DFT results

InAl7N8 in Cm, Ag on In's site, an ordered alloy by HSE06 -> nearest-neighbour Ag–N distance, charge state +1 2.11 Å, off-center distance of the Ag dopant, charge state +1 0.00 Å, nearest-neighbour Ag–N distance, charge state 0 2.12 Å, off-center distance of the Ag dopant, charge state 0 0.07 Å, nearest-neighbour Ag–N distance, charge state -1 2.14 Å, off-center distance of the Ag dopant, charge state -1 0.07 Å
h-BN in P63/mmc, Ag on B's site by r²SCAN+rVV10 (remark: this charge state isn't settled) -> nearest-neighbour Ag–N distance, charge state +1 1.99 Å, off-center distance of the Ag dopant, charge state +1 1.34 Å, nearest-neighbour Ag–N distance, charge state 0 2.12 Å, off-center distance of the Ag dopant, charge state 0 1.29 Å
beta-Si₃N₄ in P6₃/m, #176, point defect Agᵢ by r²SCAN -> nearest-neighbour Ag–N distance, charge state +1 2.39 Å, nearest-neighbour Ag–Si distance, charge state -1 2.61 Å, nearest-neighbour Ag–N distance, charge state -3 2.57 Å